Computed values

[HSE03] CaNi4S8 (space group R-3m): theoretical band gap = 0.00 eV